Simulation summary

According to r²SCAN+rVV10//rev-vdW-DF2, the reaction SiHSi* → SiH* + Si* on Rh(100) (remark: the same calculation in rev-vdW-DF2 missed its lab check; an adsorbate has partly split) has an activation barrier relative to the adsorbed reactant of 1.15 eV. At the rev-vdW-DF2 level, the reaction Ru(EtCp)2* → Ru(EtCp)* + (EtCp)* on Ru(10-15) precovered with 5.9 NH per nm² (1.69 nm² cell) (remark: this method missed its lab check on clean surfaces' barriers; the layer rearranges into a higher form than its reference, and a lower one may exist; an adsorbate's ring lies on the surface, and has nearly left its metal; an adsorbed state may be short-lived; the barrier may be too high, as the path starts above the reactants' lowest state; the search may have missed a lower arrangement of the layer) shows an activation barrier relative to the adsorbed reactant of 0.52 eV. At the rev-vdW-DF2 level, the reaction Ir(Me-amd)(CO)2* → Ir(CO)2* + Me-amd* on Ir(111) precovered with 5.6 CO per nm² (1.61 nm² cell, Me-amd: N,N'-dimethylacetamidinate) (remark: this method missed its lab check on clean surfaces' barriers; a lower path may have been missed; DFT didn't follow the whole path) shows an activation barrier relative to the adsorbed reactant of 0.85 eV and an E_TS relative to the gas-phase reactant of -1.71 eV.